DFT results

hydroxylated (0001) surface of α-Al2O3 with a bridging OH density of 15.3 nm⁻², Al atom (in C4H10AlO; bonded to O and C, and to 3 O of the surface) of the adsorbed product of the step O-H* + AlMe2(OiPr) → O-AlMe(OiPr)* + CH4, adsorbate coverage of 0.73 per nm² | r2SCAN ΔSCF on r2SCAN+rVV10 geometries (remark: not checked against measurements; the product may have lower forms) | ΔEb(Al 2p3/2) relative to the Al site with bonds to O and 2 C in an isolated Me2Al(OiPr) molecule -1.90 eV | initial-state part of the Al 2p3/2 shift (relative to Al bonded to O and 2 C in gaseous AlMe2(OiPr)) -0.91 eV | core-hole screening contribution to the Al 2p3/2 shift relative to Al bonded to O and 2 C in gaseous dimethylaluminium isopropoxide -0.99 eV